HSE run on stannite Cu2CdSnTe4, iridium atom occupying a cadmium lattice site, substitution level 1/4 (remark: doubtful: it includes the strain energy of another functional's geometry) finished: substitutional energy = 2.58 eV
r²SCAN run on Cu3Au-type VPt3, strontium atom occupying a vanadium lattice site, substitution level 1/8 finished: substitutional energy = 1.07 eV
BEEF-vdW run on B2 NiAl (Pm-3m), cadmium atom occupying a nickel lattice site, substitution level 1/16 finished: substitutional energy = 2.75 eV
PET-OMat-S (machine-learned potential) run on CuBO2 (I-42d), lead atom occupying a boron lattice site, substitution level 1/10 finished: substitutional energy = 4.81 eV
GGA-PBEsol run on TiTaMoRu (F-43m), hafnium atom occupying a tantalum lattice site, substitution level 1/8 finished: substitutional energy = 0.22 eV
BEEF-vdW run on LaAuZnAs2 (P3m1), Ga substituting for Zn, 1 in 9 (remark: doubtful: it includes the strain energy of another functional's geometry) finished: substitutional energy = 0.48 eV
r2SCAN+D3(BJ) run on RbKPdBr4 (Pmmm), sodium atom occupying a rubidium lattice site, substitution level 1/8 finished: substitutional energy = 0.79 eV
r²SCAN run on Ag2Ga2STe3 (C2), Sb substituting for Te (site 1 of 2), 1 in 12 finished: substitutional energy = 1.12 eV
r²SCAN run on Ni3AgCu4 (Pmm2), Cd substituting for Ag, 1 in 4 finished: substitutional energy = -0.27 eV
r2SCAN+D3(BJ)-ATM run on CsYZnSe3 (Cmcm), nitrogen atom occupying a selenium lattice site (4-fold site), substitution level 1/18 (remark: doubtful: it includes the strain energy of another functional's geometry) finished: substitutional energy = 3.42 eV
r2SCAN+D3(BJ) run on BiSbOS2 (Cmme), arsenic atom occupying a sulfur lattice site (4-fold site), substitution level 1/12 (remark: doubtful) finished: substitutional energy = 1.16 eV
TM run on rhombohedral GeTe, magnesium atom occupying a germanium lattice site, substitution level 1/16 (remark: doubtful: it includes the strain energy of another functional's geometry) finished: substitutional energy = -1.49 eV
r2SCAN+D3(BJ)-ATM run on wolframite-type MgMoO4 (P2/c), titanium atom occupying a molybdenum lattice site, substitution level 1/4 finished: substitutional energy = 1.30 eV
DFT-LDA run on CaCuO2 (P4/mmm), Cl substituting for O, 1 in 16 (remark: doubtful: it includes the strain energy of another functional's geometry) finished: substitutional energy = 2.33 eV
r2SCAN+SOC run on GaGe2Bi (I-42d), Sb substituting for Ge, 1 in 16 (remark: doubtful: it includes the strain energy of another functional's geometry) finished: substitutional energy = 0.13 eV
HSE06+D3(BJ) run on InGaSe2 (Pmm2), Pb substituting for Ga (site 2 of 2), 1 in 8 (remark: doubtful: it includes the strain energy of another functional's geometry) finished: substitutional energy = 1.71 eV
rMS-RPBEl run on Ni6SiSb (P4/mmm), Cu substituting for Si, 1 in 4 (remark: doubtful: it includes the strain energy of another functional's geometry) finished: substitutional energy = 1.80 eV
MACE-MPA-0 (machine-learned potential) run on Ba2MgBiO6 (Fm-3m), cadmium atom occupying a magnesium lattice site, substitution level 1/4 finished: substitutional energy = 3.49 eV
PET-OMat-S (machine-learned potential) run on tau-Co23B6, germanium atom occupying a cobalt lattice site (next to 3 B), substitution level 1/23 finished: substitutional energy = 1.00 eV
SevenNet-0 (machine-learned potential) run on Al6C3N2 (R-3m), selenium atom occupying a nitrogen lattice site, substitution level 1/8 finished: substitutional energy = 1.84 eV
DFT-LDA run on MgScSe2 (P-3m1), chlorine atom occupying a selenium lattice site (next to 3 Mg and 3 Sc), substitution level 1/18 (remark: doubtful: it includes the strain energy of another functional's geometry) finished: substitutional energy = 0.57 eV
GGA-PBEsol run on Nb2V3Fe (R-3m), manganese atom occupying an iron lattice site, substitution level 1/4 finished: substitutional energy = -0.15 eV
HSE run on Fr2CdSe2 (Ibam), gallium atom occupying a cadmium lattice site, substitution level 1/6 (remark: doubtful: it includes the strain energy of another functional's geometry) finished: substitutional energy = 1.09 eV
r²SCAN run on YSc7 (Fm-3m), lanthanum atom occupying an yttrium lattice site, substitution level 1/4 finished: substitutional energy = 0.04 eV